Calculated properties

Compound & Symmetry & System & Theory & Remark & Calculated band gap [eV] & observed \\
\hline
SrCa2Se3 & P-3m1, no. 164 & - & OFR2 & - & 2.23 & - \\
Mg2CdZnSe4 & Cm & +1.6% biaxial strain in the (001) plane & DD-r2SCANH & - & 3.16 & - \\
HfZrCo2As2 & P-4m2, no. 115 & at the lattice parameters of HfZrIr2As2 & revPBE0 & - & 2.12 & - \\
Ag4Zn2Si2Se3S5 & P1, no. 1 & ε_[100] = +4.5%, uniaxial & GW (G₀W₀@r2SCAN) & - & 2.35 & - \\
LaSc2NC2 & P-3m1 & - & HISS & - & 0.00 & - \\
BiTaO4 & Cmc21 & - & PBEsol & - & 2.79 & BiTaO4 (phase not stated): band gap = 2.7 eV \\
Mg3PbSe4 & I-42m & - & HSE06 & - & 2.23 & - \\
Gd3ScO & Pm-3m, no. 221 & under biaxial strain of +2.4% in the (001) plane & rMS-RPBEl & not the ground state & 0.00 & - \\
NaLa2TlTe4 & P2/m, no. 10 & - & evGW@r2SCAN & - & 1.98 & - \\
GeSi6C & P3m1, no. 156 & under biaxial strain of +1.5% in the (0001) plane & HSE06 & - & 0.00 & - \\
Al4CO4 & I-4, no. 82 & - & HISS & - & 5.38 & - \\
MgZrAg & P6_3/mmc, no. 194 & - & LDA & - & 0.00 & - \\
Cd5ZnTeS3Se2 & Cm, no. 8 & - & LDA & - & 0.00 & - \\
F & I4/m, no. 87 & under 2 GPa & HSE06+D3(BJ) & - & 6.59 & - \\
NaLa2RuO6 & C2/m & - & PBEsol+DMFT & not the ground state & 1.20 & - \\
pyrochlore Lu2Ti2O7 & - & ε_[001] = +0.5%, uniaxial & HSE06 & - & 4.31 & - \\